{"formula": "near-interface germanium interstitial in HfO2/SiO2/strained Si0.75Ge0.25(001) (lattice-matched in plane to Si)", "case": "0.3 Å into the Si0.75Ge0.25 from interface 4, the lower (001) face of Si0.75Ge0.25 against SiO2, bonded to 3 Ge + 2 Si at charge +2, bonded to 1 Ge + 1 H + 1 Si at charge -1", "xc": "HSE06", "remark": "one site in one model", "net spin moment (charge state +2) [μB]": 0.00, "length of the Ge atom's shortest bond, to Si (charge state +2) [Å]": 2.636, "intrinsic atomic orbital (IAO) charge of the Ge atom (charge state +2) [e]": 0.40}
{"formula": "inward diffusion of B at the Rh(100) surface", "case": "1.7 B atoms/nm², from its most stable site up to 2.15 Å deep to that 2.15 to 4.3 Å deep", "xc": "rev-vdW-DF2", "remark": "not checked against measurements", "overall barrier (without zero-point energy) [eV]": 1.91, "zero-point correction to the barrier [eV]": -0.04, "rate prefactor (300 °C) [s⁻¹]": 1.1e+13}
{"formula": "the reaction CCCH2CH2C(O)O* + O* → CCCH2CHC(O)O* + OH* on Ir(100)", "xc": "RPBE//rev-vdW-DF2", "remark": "the barrier may be too low, as DFT didn't follow the whole path", "activation barrier from the separately adsorbed reactants [eV]": 1.61}
{"formula": "Zn2SnO4 (P4122) doped with Hf on 3.12% of the Zn sites (7.7×10²⁰ cm⁻³)", "case": "ordered array of neutral impurities, 6 nearest-neighbor O, pure host's r2SCAN lattice, spin-orbit coupling neglected", "xc": "TASK on r2SCAN geometries", "remark": "not checked against measurements", "mean energy of the Hf d level in the conduction band (above the valence band edge) [eV]": 5.83, "bottom of the Hf d level in the conduction band (above the valence band edge) [eV]": 5.45, "top of the Hf d level in the conduction band (above the valence band edge) [eV]": 6.33, "filling of the Hf d level in the conduction band [%]": 0.0, "share on Hf of the Hf d level in the conduction band [%]": 35}